DFT results

1. CaAu₄In₂ (space group I4/mmm), -1% biaxial strain in the (100) plane: PET-OMat-S (machine-learned potential) energy relative to the unstrained cell 1.034 meV/atom, mean in-plane stress, positive in tension -0.878 GPa
2. NaSbF₆ (sodium antimony hexafluoride) (space group Fm-3m): PBEsol lowest optical phonon at the zone centre (negative if imaginary) -26.26 cm⁻¹, mean electronic relative permittivity 1.744, long-wavelength refractive index (mean over directions) 1.321, birefringence (extraordinary less ordinary index) 0.000